DFT results

Hf2Mn12P7 in P-6; r2SCAN; modulus of elasticity in shear: 89.5 GPa; Young's modulus E: 208 GPa; Poisson coefficient: 0.16; theoretical density: 7.59 g cm⁻³; bulk modulus: 103 GPa; universal elastic anisotropy (A_U): 0.20
CaCuZn in Imm2, no. 44; r2SCAN; ρ × λ (worst axis): 18.4 ×10⁻¹⁶ Ω m²
Pd3Au8 in C2/m, no. 12; r2SCAN (remark: metallic, and in good metals electrons carry most of the heat); K/G: 4.58; longitudinal speed of sound: 3.51 km/s; shear wave velocity: 1.44 km/s; average sound velocity: 1.63 km/s; θ_D: 190 K; minimum lattice contribution to the thermal conductivity: 0.54 W/m-K
Sc2Rh3Ge5 in Cmc2_1, no. 36; r2SCAN; volume per atom: 16.4 Å3/atom
Ag5Al6 in C2/m; r2SCAN; ε_2 at 0.5 eV excluding the intraband (Drude) term: 145; ε_2 at 0.75 eV excluding the intraband (Drude) term: 96; ε_2 at 1 eV excluding the intraband (Drude) term: 74; ε_2 at 1.25 eV excluding the intraband (Drude) term: 50; ε_2 at 1.5 eV excluding the intraband (Drude) term: 43; ε_2 at 2 eV excluding the intraband (Drude) term: 26
ScMgRh4In2 in P4/mmm, no. 123; r2SCAN (remark: metallic, and in good metals electrons carry most of the heat); K/G: 2.02; longitudinal speed of sound: 5.35 km/s; shear wave velocity: 2.92 km/s; average sound velocity: 3.26 km/s; θ_D: 386 K; minimum lattice contribution to the thermal conductivity: 0.98 W/m-K
Ba2CoTeO6 in C2/m, no. 12; r2SCAN+U; mean atoms-in-molecules (AIM) basin volume for Ba: 22.1 Å3; mean atoms-in-molecules (AIM) basin volume for Co: 9.1 Å3; mean atoms-in-molecules (AIM) basin volume for Te: 8.3 Å3; mean atoms-in-molecules (AIM) basin volume for O: 13.0 Å3
Sr4NF5 in Immm; r2SCAN; N 2p orbital occupancy per atom: 4.9; band center ε_2p − E_VBM of occupied N states: -0.46 eV; F 2p orbital occupancy per atom: 5.8; band center ε_2p − E_VBM of occupied F states: -5.92 eV
SrIrIn in Pnma, no. 62; r2SCAN; ε_2 at 3 eV excluding the intraband (Drude) term: 9.0; ε_2 at 5 eV excluding the intraband (Drude) term: 4.8
ScGa6 in P4/nbm; r2SCAN; average Sc Bader charge: 1.50 e; average Ga Bader charge: -0.25 e
Mn2Pd4Au3 in C2/m, no. 12; r2SCAN; formation energy: -0.35 eV/atom
HfPdAu in C2/m, no. 12; r2SCAN; average Hf Bader charge: 1.86 e; average Pd Bader charge: -0.83 e; average Au Bader charge: -1.03 e
Ca6Si6O17(OH)2 in P-1, no. 2; r2SCAN; electron effective mass m*: 0.53 m₀
C16H14N2O3 in P-1, no. 2; r2SCAN+rVV10 shifted to the HSE06 gap; refractive index n (λ → ∞): 1.79; optical permittivity ε_opt: 3.19; real part of the complex refractive index at 589 nm: 1.84; Δn(λ → ∞): 0.244; 589 nm birefringence: 0.292; Abbe no.: 18
Ba3GaAlSi2 in Imm2; r2SCAN; modulus of elasticity in shear: 23.9 GPa; Young's modulus E: 59.2 GPa; Poisson coefficient: 0.24; theoretical density: 4.31 g cm⁻³; bulk modulus: 37.5 GPa; universal elastic anisotropy (A_U): 0.68
ZrNiAuAl in P-6m2, no. 187; r2SCAN; plasma energy ħω_p: 3.01 eV; Fermi-surface rms average of v_F: 3.22 ×10⁵ m/s; resistivity–mean free path product (ρλ): 20.0 ×10⁻¹⁶ Ω m²; smallest principal plasma frequency: 1.83 eV; maximum plasma energy ħω_p: 3.45 eV; resistivity–mean free path product along the best axis: 16.1 ×10⁻¹⁶ Ω m²
UNi4Al in F-43m, no. 216; r2SCAN; V_zz at the U nucleus: 0.00 ×10²¹ V/m²; V_zz at the Ni nucleus: -5.55 ×10²¹ V/m²; asymmetry parameter of the electric field gradient at Ni: 0.00; Ni NQCC (absolute value): 21.8 MHz; highest-frequency Ni NQR line: 10.9 MHz; V_zz at the Al nucleus: 0.00 ×10²¹ V/m²
CuFeI4 in I-4; r2SCAN+U+rVV10; separation of the two highest valence bands in the VBM spin channel: 0.00 eV
Ca4Pt3Ge in Pmm2; r2SCAN; Pt 5d orbital occupancy per atom: 9.4; occupied Pt 5d band center relative to the Fermi level: -2.90 eV; Ge 4s orbital occupancy per atom: 1.7; occupied Ge 4s band center relative to the Fermi level: -8.65 eV; Ge 4p orbital occupancy per atom: 3.6; occupied Ge 4p band center relative to the Fermi level: -2.55 eV
Ba2Hf3S8 in C2/m, no. 12; r2SCAN+rVV10; elastic constant C11: 83.1 GPa; elastic constant C12: 28.0 GPa; elastic constant C13: 45.4 GPa; elastic constant C22: 83.9 GPa; elastic constant C23: 47.8 GPa; elastic constant C33: 95.1 GPa
Ba2AgGa in R3m; r2SCAN+rVV10 (remark: metallic, and in good metals electrons carry most of the heat); K/G: 2.38; longitudinal speed of sound: 2.18 km/s; shear wave velocity: 1.13 km/s; average sound velocity: 1.27 km/s; θ_D: 111 K; minimum lattice contribution to the thermal conductivity: 0.21 W/m-K
Ca2ZnBiSb in Pmmn, no. 59; r2SCAN shifted to the HSE06 gap+SOC; refractive index n_a at 589 nm: 4.20; real part of the refractive index for E ∥ b at 589 nm: 4.15; n (E ∥ c, λ = 589 nm): 4.60
Cu2MnSiS4 in I-42m, no. 121; r2SCAN; bulk elastic modulus: 83 GPa
Na6Be8O11 in P-1, no. 2; r2SCAN; elastic constant C44: 55.4 GPa; elastic constant C55: 45.6 GPa; elastic constant C66: 32.4 GPa; elastic constant C14: -9.8 GPa; elastic constant C15: 12.4 GPa; elastic constant C16: -6.3 GPa
CsBiMgBr6 in P312; r2SCAN+rVV10; nearest-neighbour Mg–Br distance: 2.68 Å; nearest-neighbour Bi–Br distance: 2.86 Å; nearest-neighbour Cs–Br distance: 3.56 Å
MgHfZr2 in R-3m, no. 166; r2SCAN; D(E_F): 1.05 per eV per atom
ScAgIn in P6_3/mmc, no. 194; r2SCAN (remark: metallic, and in good metals electrons carry most of the heat); K/G: 1.99; longitudinal speed of sound: 4.37 km/s; shear wave velocity: 2.39 km/s; average sound velocity: 2.67 km/s; θ_D: 290 K; minimum lattice contribution to the thermal conductivity: 0.68 W/m-K
Pt5Ag2Zn in I4/mmm, no. 139; r2SCAN; CIELAB lightness: 85; CIELAB a*: 0.00; CIELAB b*: 1; colour coordinate C* (CIELAB): 1
CoPdP in P4/nmm, no. 129; r2SCAN; ε_2 at 3 eV excluding the intraband (Drude) term: 12; ε_2 at 5 eV excluding the intraband (Drude) term: 9.5
KNpCl6 in R-3, no. 148; r2SCAN+rVV10; V_zz at the K nucleus: -0.31 ×10²¹ V/m²; asymmetry parameter of the electric field gradient at K: 0.25; K NQCC (absolute value): 0.457 MHz; highest-frequency K NQR line: 0.231 MHz; V_zz at the Cl nucleus: 6.14 ×10²¹ V/m²; asymmetry parameter of the electric field gradient at Cl: 0.54
Ag3PtF7 in Cm, no. 8; r2SCAN; bulk elastic modulus: 48 GPa
Y2Sc3Cu2 in C2/m, no. 12; r2SCAN; net magnetization: 0.00 μ_B/atom